Computed values

When Ge2Au2Te5 (P3m1) (P3m1 order with 43% unlike pairs) is calculated with PET-MAD-S 1.6 (machine-learned potential), the ΔE relative to the P-3m1 ordered structure (29% unlike pairs) is 14.42 meV/atom.
We ran PET-MAD-S 1.6 (machine-learned potential) on Hg2Sb2Te5 (P-3m1, no. 164) (P-3m1 ordering, 43% unlike pairs) and found that its ΔE relative to the P-3m1 ordered structure (29% unlike pairs) is 20.50 meV/atom.